DFT results

HfSi [Cmcm] by rSCAN => calculated band gap Eg 0.00 eV
Ba2RuRhGe2 [P-4m2], +0.5% uniaxial strain along [100] by DFT-PBEsol => calculated band gap Eg 0.00 eV
Ca2AuCuP2 [P-6m2], -1% biaxial strain in the (10-10) plane by DFT-PBEsol => frequency of the lowest Γ-point optical mode (negative values denote imaginary frequencies) 64.92 cm⁻¹
TaAgCu2 [Fm-3m] by PET-MAD-S 1.6 (machine-learned potential) => Hill-averaged shear modulus GH 65.08 GPa, Young's modulus E in the Hill approximation 172.1 GPa, single-crystal elastic constant C11 276.4 GPa, single-crystal elastic constant C12 67.53 GPa, single-crystal elastic constant C13 140.5 GPa, single-crystal elastic constant C33 203.9 GPa
LiBeP [R-3m] by DFT-PBEsol => frequency of the lowest Γ-point optical mode (negative values denote imaginary frequencies) 123.8 cm⁻¹, orientationally averaged electronic relative permittivity εr,∞ 7.806, directionally averaged long-wavelength refractive index 2.794, Δn (ne − no) -0.095
KNa2Hg3SbP [R3m] by r²SCAN+D4 (remark: doubtful: it includes the strain energy of another functional's geometry) => formation energy from the elements -0.07 eV per atom
wolframite-type ScNbO4, +3% biaxial strain in the (001) plane, other dimensions held by DFT (r2SCAN) => E_strain 25.36 meV atom⁻¹, direction-averaged in-plane stress σip (positive for tension) 10.85 GPa
YAu2Ga3 [P6/mmm], on the lattice of YRh2Ga3 by DFT (r2SCAN) => N(E) within ~0.2 eV of EF 0.253 states/eV per atom, ħω_p (directional average) 5.991 eV, ħω_p,ab 6.168 eV, intraband plasma energy for polarisation parallel to the c axis 5.620 eV, orientationally averaged ρλ figure of merit 13.75 10⁻¹⁶ Ω m², ρλ figure of merit for basal-plane transport 12.69 10⁻¹⁶ Ω m²